Computed values

## hydroxylated α-quartz SiO₂(0001) (9.7 geminal OH/nm²), C atom (in C4H12N, which has no bond to the surface; bonded to 2 H, N and C; one of 2 alike) of reacted HNEt2 (turned into C4H12N (with H from the slab, with no bond to the surface)), 0.70 nm⁻² coverage
PBEsol ΔSCF on r²SCAN+rVV10 geometries results
remark: its lab check passed, but had no case like this; other products may be lower
core-level C 1s binding energy (from the vacuum level of the adsorbate-free surface, calibrated to one measured line): 292.41 eV

## aminated monoclinic HfO2(001), with 3.8 bridging NH2 and 3.8 bridging OH per nm², surface N atom (bonded to 2 H, and to W of the adsorbate; 3.4 Å above the adsorbate-free surface's top heavy atom) beside reacted WF6 (split into F5H2NW (with NH2 from the slab, on Hf and O) and F (on Hf)), coverage 0.95 per nm²
r²SCAN+rVV10 results
remark: the surface is metastable, as it has a lower form; other products may be lower
bond length N-H: 1.01 Å
bond length N-W (to the adsorbate): 1.94 Å